First-principles data

## amorphous InGaZnO4, In atom (neighbours O at 2.12, 2.13, 2.14, 2.16, 2.19 and 2.24 Å; nearest metal Zn at 3.05 Å; 2.8 Å from the defect) at interstitial H (charge +1; as a hydroxyl; nearest metals Ga at 2.3 Å, In at 2.5 Å, Zn at 2.5 Å, In at 2.8 Å and In at 3.4 Å)
DFT-r2SCAN results
remark: such values missed their lab check, which had only other elements; a learned potential made the glass; includes a lasting rearrangement of the glass
¹¹⁵In nuclear quadrupole coupling constant (C_Q): -53 MHz
quadrupolar asymmetry parameter ηQ: 0.63

## amorphous indium zinc oxide with an atomic In:Zn ratio of 1:2, In atom (bonded to 6 O at 2.12 to 2.22 Å), defect-free, quenched sample 7
HSE06 on r2SCAN geometries results
remark: such values missed their lab check, which had only other elements; a learned potential made the glass
¹¹⁵In nuclear quadrupole coupling constant (C_Q): -175 MHz

## amorphous indium zinc oxide with an atomic In:Zn ratio of 5:1, In atom (with a share of the trapped electrons; neighbours O at 2.05, 2.06 and 2.43 Å; nearest metal In at 2.91 Å; 2.26 Å from the defect) at an O vacancy (charge 0; the missing O was bonded to 3 In; nearest metals In at 2.3 Å, In at 2.3 Å, In at 2.4 Å, In at 2.8 Å and In at 3.2 Å)
DFT-r2SCAN results
remark: such values missed their lab check, which had only other elements; a learned potential made the glass
¹¹⁵In nuclear quadrupole coupling constant (C_Q): 452 MHz
quadrupolar asymmetry parameter ηQ: 0.18

## amorphous InGaZnO_x (In/Ga/Zn molar ratio 3/2/1), In atom (bonded to 5 O; 3.25 Å from the defect) at interstitial H (charge -1; as H on metal; nearest metals Zn at 1.7 Å, Zn at 1.8 Å, Ga at 3.1 Å, Zn at 3.1 Å and Ga at 3.2 Å)
LAK on r2SCAN geometries results
remark: such values missed their lab check, which had only other elements; a learned potential made the glass; usually not the lowest form at this charge; the sign means little, as η is near 1
¹¹⁵In nuclear quadrupole coupling constant (C_Q): 150 MHz

## amorphous InGaZnO_x (In/Ga/Zn molar ratio 2/1/2), In atom (neighbours O at 2.11, 2.15, 2.23, 2.23, 2.29 and 2.36 Å; nearest metal Ga at 3.15 Å; 3.82 Å from the defect) at an O vacancy (charge +2; the missing O was bonded to 1 In, 1 Ga and 1 Zn; nearest metals Ga at 1.9 Å, Zn at 2.0 Å, In at 2.6 Å, Ga at 3.3 Å and Ga at 3.3 Å)
HSE06 on r2SCAN geometries results
remark: such values missed their lab check, which had only other elements; a learned potential made the glass; includes a lasting rearrangement of the glass
¹¹⁵In nuclear quadrupole coupling constant (C_Q): -142 MHz
quadrupolar asymmetry parameter ηQ: 0.65

## amorphous InGaZnO_x (In/Ga/Zn molar ratio 5/1/6), In atom (bonded to 4 O at 2.03 to 2.10 Å), defect-free, quenched sample 5
DFT-r2SCAN results
remark: such values missed their lab check, which had only other elements; a learned potential made the glass
¹¹⁵In nuclear quadrupole coupling constant (C_Q): -180 MHz
quadrupolar asymmetry parameter ηQ: 0.72

## amorphous indium zinc oxide with an atomic In:Zn ratio of 1:3, In atom (bonded to 5 O; to 6 O without the defect; 2.76 Å from the defect) at an O vacancy holding one H (charge -1; as H on metal; the missing O was bonded to 3 In and 1 Zn; nearest metals Zn at 1.8 Å, In at 1.9 Å, Zn at 2.0 Å, In at 2.8 Å and In at 3.7 Å)
HSE06 on r2SCAN geometries results
remark: such values missed their lab check, which had only other elements; a learned potential made the glass; it may ionize in a larger cell; metals trap two of the electrons, and in HSE06 such forms are almost never as stable as charge +1; includes a lasting rearrangement of the glass
¹¹⁵In nuclear quadrupole coupling constant (C_Q): -266 MHz

## amorphous indium zinc oxide with an atomic In:Zn ratio of 1:1, In atom (neighbours O at 2.04, 2.08, 2.09 and 2.16 Å; nearest metal Zn at 3.06 Å; 2.76 Å from the defect) at interstitial H (charge +1; as a hydroxyl; nearest metals In at 2.6 Å, In at 2.6 Å, In at 2.8 Å, Zn at 2.9 Å and Zn at 3.1 Å)
LAK on r2SCAN geometries results
remark: such values missed their lab check, which had only other elements; a learned potential made the glass
¹¹⁵In nuclear quadrupole coupling constant (C_Q): -260 MHz
quadrupolar asymmetry parameter ηQ: 0.89

## amorphous InGaZnO_x (In/Ga/Zn molar ratio 3/1/1), In atom (bonded to 6 O at 2.12 to 2.25 Å) (the lower in coupling of 2 such), defect-free, quenched sample 7
HSE06 on r2SCAN geometries results
remark: such values missed their lab check, which had only other elements; a learned potential made the glass
¹¹⁵In nuclear quadrupole coupling constant (C_Q): -166 MHz

## amorphous InGaZnO_x (In/Ga/Zn molar ratio 2/1/1), In atom (bonded to 5 O and 1 H; to 6 O without the defect; 1.97 Å from the defect) at an O vacancy holding one H (charge +1; as H on metal; the missing O was bonded to 1 In, 2 Ga and 1 Zn; nearest metals Ga at 1.8 Å, Zn at 1.8 Å, In at 2.2 Å, Ga at 2.9 Å and In at 3.7 Å)
DFT-r2SCAN results
remark: such values missed their lab check, which had only other elements; a learned potential made the glass
¹¹⁵In nuclear quadrupole coupling constant (C_Q): 224 MHz
quadrupolar asymmetry parameter ηQ: 0.31

## amorphous In-Ga-Zn oxide (In:Ga:Zn = 3:1:2), In atom (with a share of the trapped electrons; neighbours O at 2.13, 2.21, 2.28 and 2.43 Å; H at 2.22 Å; nearest metal In at 2.73 Å; 1.96 Å from the defect) at an O vacancy holding one H (charge -1; as H on metal; the missing O was bonded to 3 In and 1 Ga; nearest metals In at 2.0 Å, Ga at 2.1 Å, In at 2.2 Å, In at 2.2 Å and Zn at 3.3 Å)
DFT-r2SCAN results
remark: such values missed their lab check, which had only other elements; a learned potential made the glass; it may ionize in a larger cell; metals trap two of the electrons, and in HSE06 such forms are almost never as stable as charge +1
¹¹⁵In nuclear quadrupole coupling constant (C_Q): -348 MHz
quadrupolar asymmetry parameter ηQ: 0.40

## amorphous indium zinc oxide with an atomic In:Zn ratio of 2:1, In atom (bonded to 6 O; 3.63 Å from the defect) at an O vacancy holding one H (charge +1; as H on metal; the missing O was bonded to 2 In and 1 Zn; nearest metals Zn at 1.8 Å, In at 2.1 Å, In at 2.6 Å, In at 3.7 Å and Zn at 3.8 Å)
LAK on r2SCAN geometries results
remark: such values missed their lab check, which had only other elements; a learned potential made the glass; includes a lasting rearrangement of the glass
¹¹⁵In nuclear quadrupole coupling constant (C_Q): -215 MHz